compound & symmetry & case & theory & remark & result & expt. \\
\hline
ordered MgSnSe$_{1.5}$Te$_{0.5}$ & Cm & -1% biaxial strain in the (100) plane & DFT (r2SCAN) & - & cell length a 13.83 angstrom; lattice parameter b 4.096 angstrom; lattice parameter c 7.316 angstrom; calculated density 5.293 g cm⁻³; mean distance to the closest neighbouring atom 2.805 angstrom; minimum distance from Sn to its nearest neighbors 2.902 angstrom & - \\
Sr$_{2}$Ca$_{2}$SbBiO & I4mm & -1% uniaxial strain along [001] & DFT (r2SCAN) & - & cell length a 4.820 angstrom; lattice parameter c 16.91 angstrom; calculated density 5.088 g cm⁻³; mean distance to the closest neighbouring atom 2.774 angstrom; minimum distance from Sb to its nearest neighbors 3.287 angstrom; first-shell Sb bond distance (max.) 3.445 angstrom & - \\
Cs2SiS3 & C2/m & -2.25% uniaxial strain along [010] & DFT (r2SCAN) & - & cell length a 13.86 angstrom; lattice parameter b 7.049 angstrom; lattice parameter c 10.07 angstrom; calculated density 3.242 g cm⁻³; mean distance to the closest neighbouring atom 2.575 angstrom; minimum distance from Cs to its nearest neighbors 3.483 angstrom & - \\
CaRuPtSi$_{2}$ & I$\bar{4}$m2 & - & DFT (r2SCAN) & - & cell length a 4.096 angstrom; lattice parameter c 10.04 angstrom; calculated density 7.733 g cm⁻³; mean distance to the closest neighbouring atom 2.553 angstrom & - \\
Al$_{2}$Cu & Pmmm & - & DFT (r2SCAN) & doubtful & cell length a 2.657 angstrom; lattice parameter b 3.628 angstrom; lattice parameter c 8.871 angstrom; mean distance to the closest neighbouring atom 2.644 angstrom & - \\
TiTaNbAl$_{5}$ & P4/mmm & - & DFT (r2SCAN) & - & cell length a 3.948 angstrom; lattice parameter c 8.275 angstrom; calculated density 5.878 g cm⁻³; mean distance to the closest neighbouring atom 2.792 angstrom & - \\
Nb$_{11}$Os & Immm & at 6 GPa & DFT (r2SCAN) & - & cell length a 4.591 angstrom; lattice parameter b 6.499 angstrom; lattice parameter c 13.71 angstrom; calculated density 9.843 g cm⁻³; mean distance to the closest neighbouring atom 2.777 angstrom; minimum distance from Os to its nearest neighbors 2.761 angstrom & - \\
MgSn$_{4}$Se$_{5}$ & R$\bar{3}$m & - & DFT (r2SCAN) & - & cell length a 4.185 angstrom; lattice parameter c 51.58 angstrom; calculated density 5.691 g cm⁻³; mean distance to the closest neighbouring atom 2.941 angstrom; minimum distance from Sn to its nearest neighbors 2.989 angstrom; first-shell Sn bond distance (max.) 3.034 angstrom & - \\
hexagonal La2O3 & P-3m1 & -3% uniaxial strain along [11-20] & DFT (r2SCAN) & - & cell length a 3.966 angstrom; lattice parameter c 6.181 angstrom; calculated density 6.598 g cm⁻³; mean distance to the closest neighbouring atom 2.419 angstrom; minimum distance from La to its nearest neighbors 2.358 angstrom; first-shell La bond distance (max.) 2.855 angstrom & unstrained La2O3 (P-3m1): density = 6.51 g/cm³ (approximate); unstrained La2O3 (hexagonal La2O3 type, P-3m1): a = 3.93, c = 6.12 Å (X-ray diffraction) \\
double perovskite Cs$_{2}$NaInBr$_{6}$ & - & - & hybrid DFT (HSE06) & - & cell length a 11.26 angstrom; calculated density 4.110 g cm⁻³; mean distance to the closest neighbouring atom 2.970 angstrom & - \\
CaIn$_{3}$ & Pm$\bar{3}$m & - & DFT (PBEsol) & - & cell length a 4.636 angstrom; calculated density 6.409 g cm⁻³; mean distance to the closest neighbouring atom 3.278 angstrom & - \\
CsLiGeF$_{6}$ & P312 & +3% biaxial strain in the (0001) plane & hybrid DFT (HSE06) & - & cell length a 5.387 angstrom; lattice parameter c 6.390 angstrom; calculated density 3.376 g cm⁻³; mean distance to the closest neighbouring atom 1.978 angstrom; minimum distance from F to its nearest neighbors 1.809 angstrom; first-shell F bond distance (max.) 1.809 angstrom & - \\
HfSeTe & F-43m & - & DFT (r2SCAN) & - & cell length a 11.20 angstrom; calculated density 7.287 g cm⁻³; mean distance to the closest neighbouring atom 2.749 angstrom & - \\
MgGePAs & I2$_{1}$2$_{1}$2$_{1}$ & - & DFT (r2SCAN) & - & cell length a 5.819 angstrom; lattice parameter b 5.899 angstrom; lattice parameter c 10.86 angstrom; calculated density 3.613 g cm⁻³; mean distance to the closest neighbouring atom 2.418 angstrom; average nearest-neighbor distance around Ge (CN = 4) 2.385 angstrom & - \\
BaGeF & R$\bar{3}$m & - & DFT (r2SCAN) & - & cell length a 4.280 angstrom; lattice parameter c 27.21 angstrom; calculated density 5.285 g cm⁻³; mean distance to the closest neighbouring atom 2.658 angstrom & - \\
Ca$_{2}$CdIBr$_{5}$ & Cm & - & r2SCAN+D3(BJ) & - & cell length a 14.62 angstrom; lattice parameter b 4.185 angstrom; lattice parameter c 9.860 angstrom; calculated density 4.063 g cm⁻³; mean distance to the closest neighbouring atom 2.866 angstrom; interaxial angle β in the conventional cell 103.1 deg & - \\